Simulation summary

We ran PBEsol on Hf3Ti3Mo2N8 (P2/m) (remark: doubtful: the cell and its end members may not have kept one structure) and found that its mixing energy relative to Ti3MoN4 and Hf3MoN4 in the R-3m structure is 19.65 meV per atom.